At the PET-OMat-S (machine-learned potential) level, V2Al2Zn (P-1) (remark: doubtful: the cell and its end members may not have kept one structure) shows a formation energy referenced to the C2/m phases of V2Al3 and V2Zn3 of 17.92 meV per atom.